Within rev-vdW-DF2, the reaction Ta(NH3)(Cp)* → Ta(NH3)* + (Cp)* on N-terminated ε-TaN(10-11) (remark: the barrier may be far too high, as the path may not begin at the reactant's lowest pose; DFT didn't follow the whole path) is found to have a length of the breaking Ta-C bond in the transition state of 3.30 Å, a magnitude of the TS imaginary frequency with the slab atoms held fixed of 25 cm-1, a net charge on the adsorbate at the saddle point (Bader partitioning) of 0.51 e and a change in forward activation energy on including zero-point energy of 0.02 eV.